transition-state theory on r2SCAN+rVV10 run on amorphous HfO2 with 6.7 OH per nm², SiCl4 adsorbed, 1.19 nm² cell, gas at 10 Pa (remark: not checked against measurements; one patch of a glass that a learned potential made) finished: log10(θ) at adsorption-desorption equilibrium for the intact molecule, 250 °C, reactions ignored = -0.9
RPBE//r2SCAN+rVV10 run on clean Cu(111) surface, reaction C6H9* + H2O → BuCCH + OH* at a full inhibitor layer of 1-hexyne (bound by BuCCH → C6H9* + ½ H2; 6.1 per nm²), A = 1.48 nm² per cell (remark: r2SCAN+rVV10 missed its lab check on layers' densities and losses; other bonds change too) finished: ΔE, separated reactants → separated products = 0.15 eV, E_des of the gaseous product = -1.28 eV
transition-state theory on rev-vdW-DF2//r2SCAN+rVV10 run on bare TiN(100) slab, reaction [C4H9S]* + TiI4 → I* + [C4H9S]TiI3* at a full inhibitor layer of butanethiol (bound by BuSH → C4H9S* + ½ H2; 5.6 per nm²), less one molecule per cell,, 1.78 nm² surface unit cell, gas-phase pressure of 10 Pa (remark: not checked against measurements; from a constrained structure, not a true saddle; the reference layer relaxed to a lower form; the top is only an upper limit; the top may be a constrained point on the way into the layer; the top of the way in, as none of the reaction's own was located; with estimated vibrations) finished: base-10 logarithm of the unimolecular rate constant from the adsorbed state in s⁻¹ at 400 °C = -7.5
transition-state theory on rev-vdW-DF2//r2SCAN+rVV10 run on clean W(110) surface, reaction Mo(MeCp)(CO)2(NO) → Mo(MeCp)(CO)(NO)* + CO* (Mo(MeCp)(CO)2(NO) = dicarbonyl(methylcyclopentadienyl)(nitrosyl)molybdenum) at a full inhibitor layer of butanethiol (bound by BuSH → C4H9S* + ½ H2; 6.1 per nm²), 1.48 nm² surface unit cell, gas-phase pressure of 10 Pa (remark: not checked against measurements; from a constrained structure, not a true saddle; the final products' energy is unknown; the inhibitors move aside, over an unknown barrier; the top may be a constrained point on the way into the layer; with estimated vibrations) finished: log10 of the site-normalised net rate (s⁻¹) at 150 °C, parallel reactions not considered = -65.8, log10 of the site-normalised net rate (s⁻¹) at 250 °C, parallel reactions not considered = -54.1, log10 of the site-normalised net rate (s⁻¹) at 350 °C, parallel reactions not considered = -46.2
transition-state theory on r2SCAN+rVV10 run on amorphous SiO2 with 4.1 OH/nm², reaction O-H* + Ni(dmap)2 → O-Ni(dmap)* + Hdmap (Ni(dmap)2 = bis(1-dimethylamino-2-propoxo)nickel) at a full inhibitor layer of (dimethylamino)trimethylsilane (bound by SiMe3(NMe2) + H* → SiC3H9* + C2H7N; 2.8 per nm²), less one molecule per cell,, 1.45 nm² surface unit cell, gas-phase pressure of 10 Pa (remark: not checked against measurements; no saddle was found; one patch of a glass that a learned potential made; the products lie above the transition state; the slab has a lower form; with estimated vibrations) finished: log10 of the site-normalised net rate (s⁻¹) at 150 °C, parallel reactions not considered = -3.0, log10 of the site-normalised net rate (s⁻¹) at 250 °C, parallel reactions not considered = -1.4, log10 of the site-normalised net rate (s⁻¹) at 350 °C, parallel reactions not considered = -0.3
transition-state theory on rev-vdW-DF2//r2SCAN+rVV10 run on H-covered Ru(0001) (1 ML, fcc sites), reaction MoOCl4 → MoOCl3* + Cl*, 1.01 nm² surface unit cell, gas-phase pressure of 10 Pa (remark: this method missed its lab check on sticking probabilities; another reaction may be faster; crowded by its periodic images; the adsorbed molecule is an ion; the saddle may be that of another motion) finished: kB T² d ln k/dT for the reaction from the adsorbed state at 250 °C = 0.72 eV, base-10 logarithm of the unimolecular rate constant from the adsorbed state in s⁻¹ at 250 °C = 5.6, log10 of forward reaction events per site per second at 250 °C, disregarding the reverse reaction = 0.0
transition-state theory on ωB97M-V//r2SCAN+rVV10 run on amorphous Al2O3 with 7.2 OH/nm², reaction O-H* + SiHCl3 → O-SiHCl2* + HCl, 1.11 nm² surface unit cell, gas-phase pressure of 10 Pa (remark: r2SCAN+rVV10 missed its lab check on sticking probabilities; a lower path may exist; an adduct forms first, over the path's highest saddle; includes a surface proton's move; one patch of a glass that a learned potential made; other bonds change too; the slab has a lower form) finished: log10 of the site-normalised net rate (s⁻¹) at 150 °C, parallel reactions not considered = 4.0, log10 of the site-normalised net rate (s⁻¹) at 250 °C, parallel reactions not considered = 3.3, log10 of the site-normalised net rate (s⁻¹) at 350 °C, parallel reactions not considered = 2.8, log10 of the site-normalised net rate (s⁻¹) at 450 °C, parallel reactions not considered = 2.4
r2SCAN+rVV10 run on Si(100)-2×1 fully covered by H–Si–Si–OH dimers with the same orientation along the row, reaction O-H* + HfCp(NMe2)3 → O-Hf(C5H5)(NMe2)2* + HNMe2 (HfCp(NMe2)3 = (cyclopentadienyl)tris(dimethylamido)hafnium), A = 1.18 nm² per cell finished: newly formed Hf-O bond length in the product = 1.98 Å
r2SCAN+rVV10 run on H-covered Si0.5Ge0.5(100)-(2×1) in which both atoms of every dimer carry one H each, reaction Ge-H* + SiH3Cl → Ge-Cl* + SiH4, A = 1.22 nm² per cell (remark: one random arrangement of the alloy) finished: newly formed Ge-Cl bond length in the product = 2.19 Å
r2SCAN+rVV10 run on bare c-TaN(100) (distorted), reaction HfCpCl3 → Hf(C5H5)Cl2* + Cl* (HfCpCl3 = trichloro(cyclopentadienyl)hafnium), A = 1.54 nm² per cell (remark: this method missed its lab check on barriers; a structure isn't fully relaxed; the ideal slab's distortion is peculiar to this cell) finished: energy of the transition state with respect to the separated reactants = -2.59 eV